crystal  space group  case  functional  remark  result
NaCa3Bi2H  Immm  -  PET-OMat-S (machine-learned potential)  -  bulk modulus B 33 GPa
In2Hf4BN (10-10)  P-3m1  film 11.5 angstroms in thickness  HISS  -  computed energy gap 0.00 eV
AlCoRuHf  Imm2  -  DFT-PBEsol  -  θD from elastic constants 433.8 K
Ti6CO2 (001)  Pnnm  film 8.9 angstroms in thickness  DFT-HSE06  doubtful: it includes the strain energy of another functional's geometry  E_surf 2.03 J/m^2
Cu2AgAlNi12  P-1  -  DFT-HSE06  -  net magnetic moment μ 0.58 μB/atom
Sr2Pd4P3Sb  P-4m2  Pb substituting for Sb, 1 in 4  DFT-r2SCAN  -  substitutional energy 0.57 eV
Ti3GeO8  P-4m2  niobium substituting for titanium (Nb_Ti) (site 1 of 2), 1 in every 12 substituted  DFT-HSE06  doubtful: it includes the strain energy of another functional's geometry  substitutional energy 1.97 eV
Pb2Ti6O  P-3m1  tin substituting for lead (Sn_Pb), 1 in every 6 substituted  DFT-HSE06  -  substitutional energy -0.88 eV
calcium metasilicate-walstromite  -  tantalum substituting for calcium (Ta_Ca) (site 2 of 3), 1 in every 6 substituted  DFT-PBEsol  doubtful: two programs disagree under PBEsol  largest local magnetic moment (spin contribution) 1.681 μ_B
VSiO3 (001)  C2/c  film 5.0 angstroms in thickness  r2SCAN+D3(BJ)-ATM  not the ground state  net magnetic moment μ 0.40 μB/atom
PtAgRbF6  P312  oxygen substituting for fluorine (O_F), doped with 16.7% oxygen  DFT-HSE06  doubtful  computed largest energy gap near the Fermi level 2.131 eV
Pt2Si3  P63/mmc  -  DFT-PBEsol  -  volume per atom 15.8 Å3/atom
RbK5As2  P3m1  (11-20) surface, 5.8 Å film  DFT-PBEsol  -  conduction band minimum below the vacuum level 1.91 eV
AlGa4Ag3Ca2  P-4m2  neutral silver vacancy defect (Vac_Ag) (5-fold site), 30-atom simulation cell  DFT-HSE06  -  electronic density of states near the Fermi level (within about 0.4 eV) 0.382 states/eV per atom
NbTi3C2N2  Cmmm  neutral titanium vacancy defect (Vac_Ti) (next to 2 C and 4 N), 32-atom simulation cell  DFT-r2SCAN  -  electronic density of states near the Fermi level (within about 0.4 eV) 0.286 states/eV per atom
CuNi  C2/m  -  DFT-PBEsol  -  shortest interatomic contact 2.434 Å
Ta3Sr4LiO12  Im-3m  -  DFT-r2SCAN  doubtful  directionally averaged hole effective mass (harmonic mean) 1.665 m0
VMg2I6  C2/m  -  MACE-MPA-0+D3(BJ) (machine-learned potential)  -  polycrystalline shear modulus in the Voigt-Reuss-Hill approximation 10.23 GPa; E_Hill 24.62 GPa; Poisson's ratio (Voigt–Reuss–Hill average) 0.204
AgCu2SbTe4  I-42m  Bi substituting for Te, 1 in 20  DFT-r2SCAN  -  substitutional energy 0.89 eV
GeSiC3  Cm  neutral C vacancy (site 3 of 6), 30-atom cell, from the pure elements  DFT-HSE06  doubtful: it includes the strain energy of another functional's geometry  E_form -1.69 eV
PdPtSn2S8  P-1  -  GLLB-SC  -  directionally averaged hole effective mass (harmonic mean) 0.668 m0
SnGaHf4N2 (11-20)  P-6m2  film 6.4 angstroms in thickness  r2SCAN+SOC  -  vacuum work function 3.66 eV
Ga3In2As3Sb2 (100)  Imm2  film 4.2 angstroms in thickness  DFT (LDA)  -  valence band maximum below the vacuum level 5.12 eV
SnTaTi2  P42/mmc  neutral tantalum vacancy defect (Vac_Ta), 32-atom simulation cell  DFT (LDA)  -  electronic density of states near the Fermi level (within about 0.4 eV) 1.361 states/eV per atom
Zr3NbC2N2  R-3m  Ta substituting for Nb, 1 in 4  DFT-r2SCAN  -  electronic density of states near the Fermi level (within about 0.4 eV) 0.298 states/eV per atom
EuGa  C2/m  (001) surface, 10.5 Å film  BEEF-vdW  -  net magnetic moment μ 3.53 μB/atom
Zn4Au2Sc3  C2/m  -  DFT-HSE06  -  electronic density of states near the Fermi level (within about 0.4 eV) 0.391 states/eV per atom
Ti5Nb3C8  R3m  scandium substituting for titanium (Sc_Ti) (site 4 of 5), doped with 6.67% scandium  SG4  -  electronic density of states near the Fermi level (within about 0.4 eV) 0.271 states/eV per atom
CsK3H4S2Se2  P1  -  MS-B86bl  -  directionally averaged hole effective mass (harmonic mean) 1.431 m0; energy relative to the composition-weighted average of Cs2H2SSe and K2H2SSe in their P-1 forms 11.35 meV/atom
La2SrBaN2Se2  Pc  -  DFT-r2SCAN  -  mass density 4.955 g/cm^3; average distance from each atom to its closest neighbor 2.611 Å; unit cell dimension a 6.408 Å; lattice parameter b 10.80 Å; c-axis length 6.670 Å; lattice parameter β (conventional cell) 90.31 °
In5Lu3  Cmmm  -  r2SCAN+SOC  -  electronic density of states near the Fermi level (within about 0.4 eV) 0.466 states/eV per atom
selenium disulfide  P1  indium substituting for selenium (In_Se) (site 1 of 2), 1 in every 12 substituted  rVV10  doubtful: the moment doesn't fit the electron count, so bands are partly filled on this k-mesh  total spin moment per cell 0.512 μ_B; largest local magnetic moment (spin contribution) 0.062 μ_B